- O vacancy with added 2 H near the interface of SiO2 on the polar faces of 4H-SiC, depth 0.7 Å in a-SiO2 from interface 2, on C-face 4H-SiC (000-1): hybrid DFT (HSE06) (remark: one site in one model; the passivant doesn't stay bonded at the defect; its depth differs with its charge; not checked against measurements) binding energy (positive if bound) relative to 2 free H atoms (charge +1 before and after) 4.27 eV